First-principles data

When LiZnPS4 in I-4 is calculated with r2SCAN meta-GGA, the closest P–S contact distance is 2.05 angstrom, the closest Zn–S contact distance is 2.34 angstrom and the closest Li–S contact distance is 2.43 angstrom. We ran r2SCAN meta-GGA on melilite-type Be2Y2SiO7 and found that its closest Be–O contact distance is 1.56 angstrom, its closest Si–O contact distance is 1.63 angstrom and its closest Y–O contact distance is 2.25 angstrom. We ran r2SCAN+rVV10 on Sn2BaS3 in No. 11 and found that its closest Sn–S contact distance is 2.45 angstrom and its closest Ba–S contact distance is 3.16 angstrom. When NpAgKS3 in No. 63 is calculated with r2SCAN meta-GGA, the closest Ag–S contact distance is 2.46 angstrom, the closest Np–S contact distance is 2.74 angstrom and the closest K–S contact distance is 3.22 angstrom. When high-temperature LaBO3 is calculated with r2SCAN meta-GGA, the closest B–O contact distance is 1.37 angstrom and the closest La–O contact distance is 2.41 angstrom. We ran r2SCAN meta-GGA on ScUS3 in Cmcm and found that its closest Sc–S contact distance is 2.51 angstrom and its closest U–S contact distance is 2.77 angstrom. When Ba2Y3Si2O8F5 in Pba2 is calculated with r2SCAN meta-GGA, the closest Si–O contact distance is 1.62 angstrom, the closest Y–F contact distance is 2.21 angstrom, the closest Y–O contact distance is 2.22 angstrom and the closest Ba–F contact distance is 2.57 angstrom. When Ti3O3N2 in No. 8 is calculated with r2SCAN meta-GGA, the closest Ti–O contact distance is 1.82 angstrom and the closest Ti–N contact distance is 1.97 angstrom. When TiMn2O6 in No. 162 is calculated with r2SCAN+U, the closest Mn–O contact distance is 1.89 angstrom and the closest Ti–O contact distance is 1.98 angstrom. We ran r2SCAN meta-GGA on AlCa6N5 in No. 193 and found that its closest Al–N contact distance is 1.81 angstrom and its closest Ca–N contact distance is 2.41 angstrom. We ran r2SCAN+U on GaFeF6 in No. 148 and found that its closest Ga–F contact distance is 1.89 angstrom and its closest Fe–F contact distance is 1.94 angstrom. When UBC in No. 63 is calculated with r2SCAN meta-GGA, the closest B–C contact distance is 1.57 angstrom and the closest U–C contact distance is 2.35 angstrom. When Cu3MgFe2O8 in R-3m is calculated with r2SCAN+U, the closest Fe–O contact distance is 1.88 angstrom, the closest Cu–O contact distance is 1.99 angstrom and the closest Mg–O contact distance is 2.05 angstrom. We ran r2SCAN+rVV10 on pyrargyrite Ag3SbS3 in No. 161 and found that its closest Ag–S contact distance is 2.44 angstrom and its closest Sb–S contact distance is 2.48 angstrom. When Na2Cu(NO3)4 in P21/c is calculated with r2SCAN meta-GGA, the closest N–O contact distance is 1.23 angstrom, the closest Cu–O contact distance is 1.95 angstrom and the closest Na–O contact distance is 2.36 angstrom. We ran r2SCAN+U on W2NiLi2O8 in No. 2 and found that its closest W–O contact distance is 1.77 angstrom, its closest Li–O contact distance is 1.97 angstrom and its closest Ni–O contact distance is 2.04 angstrom.